Computed values

Within DD-PBE0 on HSE06 geometries, substitutional arsenic on the oxygen site (As$_{O}$) in monoclinic zirconium oxide (charge +2, spin 1/2, on the O site with 3 Zr at a mean 2.09 Å, about C1 symmetry, nucleus: Zr with 6 O at 2.05 to 2.21 Å and 1 As at 2.58 Å, 2.58 Å from the atom with the most spin) (remark: this charge is never the stable one; the sign means little, as η is near 1) is found to have a quadrupole coupling eQVzz/h of ⁹¹Zr of 40.3 MHz.